formula  system  functional  remark  closest approach of the molecule's H to any surface N atom [Å]  Bader charge of the adsorbate [e]
AlN(0001) with 0.75 ML NH2 + 0.25 ML NH3 on the surface Al atoms  trichloro(cyclopentadienyl)hafnium adsorbed, in-plane cell area 1.00 nm²  r²SCAN+rVV10  the polar slab has an unscreened field  2.43  -0.02
amorphous Si3N4 with 4.3 NH2 and 4.3 NH per nm², carrying the product of N-H* + WF6 → N-WF5* + HF  H2 adsorbed, 1.16 nm² cell  r²SCAN+rVV10  one patch of a glass that a learned potential made; the precursor's own reaction is doubtful; the slab has a lower form  2.92  0.00